DFT results

HISS run on InGa2AlN2As2 (Pm), on the lattice of InGa2AlN2P2 finished: calculated electronic band gap = 0.0 eV
PBEsol+DMFT run on LaPdPt4 (Cmmm) finished: largest lasting magnetic moment of any d shell in the paramagnetic regime = 0.050 μ_B, largest instantaneous d-shell magnetic moment = 0.789 μ_B, quasiparticle mass enhancement 1/Z = 1.020
DFT (PBEsol) run on GdCuMnGe2 (I-4m2) finished: magnetic moment = 2.0 μ_B/atom
mBEEF run on LaSc2NS2 (P-3m1) finished: E_form = -2.0 eV/atom